Y$_3$IrAl$_5$ (P$\bar{6}$2m) by r2SCAN -> ρ 5.34 g cm⁻³, energy relative to competing phases 18 meV/atom, cohesive energy (E$_{coh}$) 4.89 eV atom⁻¹, density of states at the Fermi energy 0.35 per eV per atom
Mg$_2$HgF$_6$ (P$\bar{3}$1m) by r2SCAN -> ρ 5.28 g cm⁻³, energy relative to competing phases 35 meV/atom, cohesive energy (E$_{coh}$) 4.08 eV atom⁻¹
Sc$_3$Hf (P$\bar{6}$m2) by PBE -> ρ 5.42 g cm⁻³, energy relative to competing phases 4 meV/atom, cohesive energy (E$_{coh}$) 4.69 eV atom⁻¹, density of states at the Fermi energy 1.57 per eV per atom
VN (I4$_1$md) by r2SCAN -> ρ 6.36 g cm⁻³, energy relative to competing phases 26 meV/atom, cohesive energy (E$_{coh}$) 6.06 eV atom⁻¹ [measured: VN (NaCl type, Fm-3m): density = 6.102 g/cm³ (X-ray density), cohesive energy = 6.24 eV per atom]
TiCoAs$_2$ (P$\bar{3}$m1) by r2SCAN -> ρ 6.82 g cm⁻³, cohesive energy (E$_{coh}$) 4.41 eV atom⁻¹, density of states at the Fermi energy 0.48 per eV per atom
TiReGe (P-62m) by r2SCAN -> ρ 11.33 g cm⁻³, energy relative to competing phases -62 meV/atom, cohesive energy (E$_{coh}$) 5.89 eV atom⁻¹, density of states at the Fermi energy 0.21 per eV per atom
CaMn$_2$Sn$_2$ (I4/mmm) by r2SCAN -> ρ 5.43 g cm⁻³, energy relative to competing phases 12 meV/atom, cohesive energy (E$_{coh}$) 3.35 eV atom⁻¹, density of states at the Fermi energy 0.26 per eV per atom
Si$_3$B$_3$O$_9$(BO$_3$) (P1) by PBE -> ρ 1.01 g cm⁻³, cohesive energy (E$_{coh}$) 6.55 eV atom⁻¹